When the reaction HBr(g) → HBr(surface, split or whole) on (0001)-oriented α-Al<sub>2</sub>O<sub>3</sub> with 7.3 HBr/nm² adsorbed on a previously adsorbate-free surface (A = 1.37 nm² per surface cell) is calculated with rev-vdW-DF2//r2SCAN+rVV10 (remark: not checked against measurements; a rebuilt layer, which a real surface needn't reach), the interval-averaged reaction energy (coverage from 5.1/nm² to the current coverage) is -0.28 eV.
When the reaction N(surface) + 3 HCl(g) → 3 Cl(surface) + NH3(g) on initially bare NbN(100), after replacing 2.6 N per nm² by 3 Cl each (A = 0.78 nm² per surface cell) is calculated with RPBE//r2SCAN+rVV10 (remark: not checked against measurements), the mean reaction energy between zero coverage and this coverage is -2.22 eV and the interval-averaged reaction energy (coverage from 1.3/nm² to the current coverage) is -1.61 eV.
When the reaction O(surface) + F2(g) → 2 F(surface) + 1/2 O2(g) on initially clean rutile SnO<sub>2</sub>(110) with 4.7 O atoms per nm² each replaced by 2 F atoms (A = 1.29 nm² per surface cell) is calculated with r2SCAN+rVV10 (remark: not checked against measurements; sensitive to the slab's thickness), the mean reaction energy between zero coverage and this coverage is -4.99 eV.
When the reaction N(surface) + 3/2 Cl2(g) → 3 Cl(surface) + 1/2 N2(g) on initially bare VN(100), after replacing 6.0 N per nm² by 3 Cl each (0.67 nm² cell) is calculated with r2SCAN+rVV10 (remark: not checked against measurements; a rebuilt layer, which a real surface needn't reach; its electronic state is in doubt), the mean reaction energy between zero coverage and this coverage is -4.25 eV.
When the reaction HCl(g) → HCl(surface, split or whole) on Ge(111), with one H on each top Ge atom, after adsorbing 2.4 HCl per nm² (1.25 nm² cell) is calculated with HSE06//r2SCAN+rVV10 (remark: r2SCAN+rVV10 missed its lab check on metals; a rebuilt layer, which a real surface needn't reach), the mean reaction energy between zero coverage and this coverage is -0.05 eV and the interval-averaged reaction energy (coverage from 1.6/nm² to the current coverage) is -0.21 eV.
When the reaction HF(g) → HF(surface, split or whole) on fluorinated bixbyite Y<sub>2</sub>O<sub>3</sub>(111) slab with 3.1 F_bridge per nm² plus 1.0 adsorbed HF per nm² (A = 1.94 nm² per surface cell) is calculated with r2SCAN+rVV10 (remark: not checked against measurements), the mean reaction energy between zero coverage and this coverage is -2.50 eV and the interval-averaged reaction energy (coverage from 0.5/nm² to the current coverage) is -2.52 eV.
When the reaction HCl(g) → Cl(surface) + 1/2 H2(g) on initially bare Rh(111), after adsorbing 8.0 Cl per nm² (0.75 nm² cell) is calculated with RPBE//r2SCAN+rVV10 (remark: r2SCAN+rVV10 missed its lab check; r2SCAN+rVV10's magnetism here may be an artefact), the mean reaction energy between zero coverage and this coverage is -0.30 eV.
We ran r2SCAN+rVV10 on the reaction 1/2 Cl2(g) → Cl(surface) on initially bare diamond(100), with symmetric dimers (2×1), after adsorbing 11.9 Cl per nm² (1.01 nm² cell) (remark: this method missed its lab check on metals; r2SCAN+rVV10's magnetism here may be an artefact) and found that its mean reaction energy between zero coverage and this coverage is -1.48 eV and its interval-averaged reaction energy (coverage from 7.9/nm² to the current coverage) is -0.08 eV.
When the reaction 1/2 Br2(g) → Br(surface) on initially bare Ag(111), after adsorbing 6.9 Br per nm² (0.86 nm² cell) is calculated with rev-vdW-DF2//r2SCAN+rVV10 (remark: r2SCAN+rVV10 missed its lab check; a rebuilt layer, which a real surface needn't reach), the mean reaction energy between zero coverage and this coverage is -1.38 eV and the interval-averaged reaction energy (coverage from 4.6/nm² to the current coverage) is -0.86 eV.
When the reaction 1/2 S2(g) → S(surface) on Nb(110) slab, initially bare, with S surface coverage of 13.0 atoms per square nanometre (A = 0.92 nm² per surface cell) is calculated with RPBE//r2SCAN+rVV10 (remark: r2SCAN+rVV10 missed its lab check; a rebuilt layer, which a real surface needn't reach), the mean reaction energy between zero coverage and this coverage is -2.76 eV and the interval-averaged reaction energy (coverage from 9.8/nm² to the current coverage) is -2.08 eV.
We ran r2SCAN+rVV10 on the reaction 1/2 H2(g) → H(surface) on Au(100) slab, initially bare, with H surface coverage of 5.9 atoms per square nanometre (A = 1.34 nm² per surface cell) (remark: this method missed its lab check) and found that its mean reaction energy between zero coverage and this coverage is -0.01 eV and its interval-averaged reaction energy (coverage from 3.0/nm² to the current coverage) is 0.00 eV.
We ran r2SCAN+rVV10 on the reaction 1/2 F2(g) → F(surface) on clean (2×2) adatom-reconstructed Si(111) surface, with rest atoms, after uptake of 15.6 F atoms/nm² (A = 1.53 nm² per surface cell) (remark: this method missed its lab check on metals; a rebuilt layer, which a real surface needn't reach) and found that its mean reaction energy between zero coverage and this coverage is -4.46 eV and its interval-averaged reaction energy (coverage from 11.7/nm² to the current coverage) is -3.76 eV.
We ran r2SCAN+rVV10 on the reaction O(surface) + 2 HF(g) → 2 F(surface) + H2O(g) on fluorinated monoclinic ZrO<sub>2</sub>(001), with 7.5 bridging F per nm², after replacing 3.7 O per nm² by 2 F each (A = 1.07 nm² per surface cell) (remark: not checked against measurements) and found that its mean reaction energy between zero coverage and this coverage is -1.75 eV and its interval-averaged reaction energy (coverage from 2.8/nm² to the current coverage) is -1.66 eV.
We ran r2SCAN+rVV10 on the reaction HI(g) → I(surface) + 1/2 H2(g) on initially bare 4H-SiC(11-20), after adsorbing 7.5 I per nm² (1.07 nm² cell) (remark: this method missed its lab check on metals) and found that its mean reaction energy between zero coverage and this coverage is -1.13 eV.
When the reaction 1/2 S2(g) → S(surface) on Ru(10-10) slab, initially bare, with S surface coverage of 8.7 atoms per square nanometre (A = 0.92 nm² per surface cell) is calculated with RPBE//r2SCAN+rVV10 (remark: r2SCAN+rVV10 missed its lab check; r2SCAN+rVV10's magnetism here may be an artefact), the mean reaction energy between zero coverage and this coverage is -2.69 eV and the interval-averaged reaction energy (coverage from 6.5/nm² to the current coverage) is -2.37 eV.
We ran HSE06//r2SCAN+rVV10 on the reaction HF(g) → HF(surface, split or whole) on GaN(10-10) with one NH<sub>2</sub> on each top Ga and one H on each top N, after adsorption of 1.0 HF per nm² (A = 0.99 nm² per surface cell) (remark: not checked against measurements) and found that its mean reaction energy between zero coverage and this coverage is -1.21 eV.
We ran rev-vdW-DF2//r2SCAN+rVV10 on the reaction O(surface) + Cl2(g) → 2 Cl(surface) + 1/2 O2(g) on hexagonal La<sub>2</sub>O<sub>3</sub>(0001), clean at the outset, after O→Cl exchange of 7.5 O per nm² with 2 Cl per O removed (A = 1.20 nm² per surface cell) (remark: not checked against measurements; a rebuilt layer, which a real surface needn't reach) and found that its mean reaction energy between zero coverage and this coverage is -1.85 eV.
We ran HSE06//r2SCAN+rVV10 on the reaction HCl(g) → HCl(surface, split or whole) on AlN(0001), with NH2 on three in four of the top Al atoms and NH3 on the rest, after adsorbing 6.0 HCl per nm² (1.00 nm² cell) (remark: not checked against measurements; the polar slab has an unscreened field) and found that its mean reaction energy between zero coverage and this coverage is -1.21 eV and its interval-averaged reaction energy (coverage from 4.0/nm² to the current coverage) is -1.31 eV.
When the reaction HBr(g) → Br(surface) + 1/2 H2(g) on initially bare Mo(100), after adsorbing 10.1 Br per nm² (0.79 nm² cell) is calculated with rev-vdW-DF2//r2SCAN+rVV10 (remark: r2SCAN+rVV10 missed its lab check; r2SCAN+rVV10's magnetism here may be an artefact), the mean reaction energy between zero coverage and this coverage is -1.98 eV.
When the reaction I(g) → I(surface) on I adsorbed on clean ZrN(100), coverage 1.2 nm⁻² (A = 0.84 nm² per surface cell) is calculated with RPBE//r2SCAN+rVV10 (remark: not checked against measurements), the mean reaction energy between zero coverage and this coverage is -3.15 eV.
We ran r2SCAN+rVV10 on the reaction 1/2 S2(g) → S(surface) on Cu(100) slab, initially bare, with S surface coverage of 15.8 atoms per square nanometre (A = 1.01 nm² per surface cell) (remark: this method missed its lab check; a rebuilt layer, which a real surface needn't reach) and found that its mean reaction energy between zero coverage and this coverage is -1.72 eV and its interval-averaged reaction energy (coverage from 11.8/nm² to the current coverage) is -1.39 eV.
When the reaction S(g) → S(surface) on restructured C54 TiSi<sub>2</sub>(001) with 15.3 S nm⁻² adsorbed on the initially bare surface (A = 1.57 nm² per surface cell) is calculated with r2SCAN+rVV10 (remark: not checked against measurements; a rebuilt layer, which a real surface needn't reach), the mean reaction energy between zero coverage and this coverage is -4.51 eV.
When the reaction HF(g) → F(surface) + 1/2 H2(g) on W(110), with half a layer of O in threefold hollows (2×1), after adsorbing 7.1 F per nm² (1.13 nm² cell) is calculated with RPBE//r2SCAN+rVV10 (remark: r2SCAN+rVV10 missed its lab check; a rebuilt layer, which a real surface needn't reach), the mean reaction energy between zero coverage and this coverage is -0.50 eV.
We ran rev-vdW-DF2//r2SCAN+rVV10 on the reaction OH(surface) + 1/2 F2(g) → F(surface) + 1/2 O2(g) + 1/2 H2(g) on hydroxylated MgO(111) (13.1 bridging OH/nm²) after OH → F exchange at 13.1 sites per nm² (A = 0.92 nm² per surface cell) (remark: not checked against measurements) and found that its mean reaction energy between zero coverage and this coverage is -0.94 eV.